First-principles data

## the reaction Ru(EtCp)(dmpd)* → Ru(dmpd)* + (EtCp)* on Ru(0001) precovered with 5.0 H per nm², 1.59 nm² cell, dmpd: 2,4-dimethylpentadienyl
rev-vdW-DF2 results
remark: the search may have missed a lower arrangement of the layer; DFT didn't follow the whole path; the saddle is mainly another motion than the bond's breaking
length of the breaking Ru-C bond in the transition state: 2.15 Å
abs(ν_imag) at the TS, rigid slab: 51 cm-1
net adsorbate charge at the transition state from Bader analysis: -0.05 e
ΔZPE‡ (forward): -0.13 eV